Calculated properties

glassy InGaZnO4, hydroxyl's O at interstitial H (charge +1) by LAK with a full core hole on r2SCAN geometries (remark: such values missed their lab check; a learned potential made the glass; some sites aren't minima in HSE06; some sites include a lasting rearrangement of the glass) => 66-site average of the O K-edge NEXAFS centroid shift with respect to the same atom in the defect-free cell 0.90 eV, O K-edge absorption centroid shift relative to the same atom without the defect, minimum over 66 sites 0.37 eV, ΔE_centroid (O K-edge XAS, same atom with defect minus without, max over 66 sites) 1.49 eV, 1σ spread in the O K-edge centroid shift across 66 sites 0.20 eV